Computed values

Within r2SCAN+rVV10, a gain peak (mostly the rock of CH3 bonded to N) in the infrared difference spectrum (after less before, reacting groups only, field normal to the surface, 20 cm-1 line width) of the step N-H* + Hf(NEtMe)4 → N-Hf(NEtMe)3* + HNEtMe on AlN(10-10) surface with each top-layer Al capped by one NH$_2$ and each top-layer N by one H (0.9 nm² cell) (remark: not checked against measurements; noisy force constants; the product may have lower forms) is found to have a height-matched single-line IR intensity gained per simulation cell of 4.0 km/mol.

Within r2SCAN+rVV10, a gain peak (mostly the Ge-H stretch of GeH bonded to three Si) in the infrared difference spectrum (after less before, reacting groups only, field normal to the surface, 20 cm-1 line width) of the step AsH3(g) → AsH2* + H* (at neighbouring atoms of two dimers in one row (bare Ge and bare Ge)) on clean Si(001)-2×1 (2.4 nm² cell) (remark: not checked against measurements; this method's intensities are noisy on Si and Ge, and weak ones by twofold or more; the product may have lower forms) is found to have a height-matched single-line IR intensity gained per simulation cell of 10 km/mol.

Within r2SCAN+rVV10, a gain peak (mostly the antisymmetric C-H stretch of CH3 bonded to Si) in the infrared difference spectrum (after less before, reacting groups only, field normal to the surface, 20 cm-1 line width) of the step N-H* + SiMe3Cl → N-SiMe2Cl* + CH4 on β-Si3N4(0001) with 6.0 NH2 and 6.0 NH per nm² (1.5 nm² cell) (remark: not checked against measurements; the product may have lower forms) is found to have a height-matched single-line IR intensity gained per simulation cell of 6.9 km/mol.

Within r2SCAN+rVV10, a gain peak (mostly the Ge-H stretch of GeH bonded to three Ge) in the infrared difference spectrum (after less before, reacting groups only, field normal to the surface, 20 cm-1 line width) of the step GeH3* → GeH* + H2(g) (at two bonded surface atoms (Ge-GeH3 and Ge-H)) on otherwise hydrogen-terminated Ge(110) surface (1.4 nm² cell) (remark: not checked against measurements; this method's intensities are noisy on Si and Ge, and weak ones by twofold or more; the product may have lower forms) is found to have a height-matched single-line IR intensity gained per simulation cell of 5.3 km/mol.

A gain peak (mostly the O-H stretch of hydrogen-bonded OH bonded to two Hf; the higher in wavenumber of 2 such) in the infrared difference spectrum (after less before, reacting groups only, field normal to the surface, 20 cm-1 line width) of the step O-H* + MoO2Cl2 → O-MoO2Cl* + HCl on hydroxylated monoclinic HfO2(-111), with 2.3 terminal OH and 2.3 bridging OH per nm² (1.3 nm² cell) was studied in r2SCAN+rVV10 (remark: not checked against measurements; the product may have lower forms), where its height-matched single-line IR intensity gained per simulation cell equals 24 km/mol.

A gain peak (mostly the antisymmetric deformation of CH3 bonded to Si) in the infrared difference spectrum (after less before, reacting groups only, field normal to the surface, 20 cm-1 line width) of the step N-H* + SiMe3(NMe2) → N-SiMe3* + HNMe2 on α-cristobalite SiO$_2$(101) slab bearing 4.9 NH$_2$ per square nanometer of surface (1.6 nm² cell) was studied in r2SCAN+rVV10 (remark: not checked against measurements; one of several forms of this termination; the product may have lower forms), where its height-matched single-line IR intensity gained per simulation cell equals 3.2 km/mol.

A gain peak (mostly the O-H stretch of hydrogen-bonded OH bonded to two Al; the highest in wavenumber of 3 such) in the infrared difference spectrum (after less before, reacting groups only, field normal to the surface, 20 cm-1 line width) of the step O-H* + MoF6 → O-MoF5* + HF on hydroxylated alpha-Al$_2$O$_3$ (0001) carrying 15.3 × 10¹⁴ bridging OH/cm² (1.4 nm² cell) was studied in r2SCAN+rVV10 (remark: not checked against measurements; the product may have lower forms), where its height-matched single-line IR intensity gained per simulation cell equals 73 km/mol.